Computed values

Q: What does the spin-polarised Bethe-Salpeter equation (on G0W0's levels from HSE06) give for Al2VO4 (space group P4122)?
A: The lowest d–d excitation energy from the Bethe–Salpeter equation is 1.52 eV.